Calculated properties

rVV10 run on ZrVS₄ (space group P-3m1) (remark: without LO-TO splitting) finished: maximum zone-center phonon frequency (no LO-TO splitting) = 356 cm^-1
DFT-r2SCAN run on BaNi₂Zn₃ (space group Cmcm) finished: atomic volume = 18 Å³ per atom